Benchmark for HoAgSe2 (I41md)

Density. Calculations give 7.32 g/cm³ with DFT (r2SCAN). Experiment gives 7.42 g/cm³ (tetragonal, AgYbS2 type, X-ray).